Computed values

When Ga5P2As3 (I-4m2) (on the lattice of In5P2As3) is calculated with PET-OMat-S (machine-learned potential) (remark: without LO-TO splitting), the highest phonon wavenumber at q = 0 (without LO–TO splitting) is 268 cm-1.
When monoclinic HfZr5Ga3N3 (Cm) is calculated with PET-OMat-S (machine-learned potential) (remark: without LO-TO splitting), the highest phonon wavenumber at q = 0 (without LO–TO splitting) is 509 cm-1.
When monoclinic Ba2SmZrO6 (C2/m) is calculated with DFT-PBEsol (remark: without LO-TO splitting), the highest phonon wavenumber at q = 0 (without LO–TO splitting) is 703 cm-1.
When monoclinic Ga2Al2P3Sb (C2) (fixed Ga2Al2As3Sb cell) is calculated with hybrid DFT (HSE06) (remark: without LO-TO splitting), the highest phonon wavenumber at q = 0 (without LO–TO splitting) is 385 cm-1.
We ran DFT (r2SCAN) on SrBiAsO6 (P312) (remark: without LO-TO splitting) and found that its highest phonon wavenumber at q = 0 (without LO–TO splitting) is 662 cm-1.
When cubic MoSi (P2_13) (fixed VSi cell) is calculated with MACE-MPA-0 (machine-learned potential) (remark: without LO-TO splitting), the highest phonon wavenumber at q = 0 (without LO–TO splitting) is 462 cm-1.
When rhombohedral PbSnSSe (R3m) is calculated with N12 (remark: without LO-TO splitting), the highest phonon wavenumber at q = 0 (without LO–TO splitting) is 221 cm-1.
When trigonal MgZn2S3 (P31m) is calculated with DFT-PBEsol (remark: without LO-TO splitting), the highest phonon wavenumber at q = 0 (without LO–TO splitting) is 370 cm-1.